Computed values

Task: estimate the GGA-PBEsol result for wurtzite AlN (P63mc) (-2.25% uniaxial strain along [11-20]).
Answer: mean lateral strain ε_lat 0.556 %

Q: What does GGA-PBEsol give for ordered Ga₀.₅Al₀.₅N (P4/mmm, #123) (uniaxial strain ε = -0.75% along [110])?
A: The mean lateral strain ε_lat is 0.233 %.

Task: estimate the GGA-PBEsol result for θ-TaN (P-6m2) (+2.25% uniaxial strain along [1-100]).
Answer: mean lateral strain ε_lat -0.446 %

Q: What does GGA-PBEsol give for ordered Mg₀.₅Zn₀.₅O (P-6m2, #187) (uniaxial strain ε = -2% along [1-100])?
A: The mean lateral strain ε_lat is 0.791 %.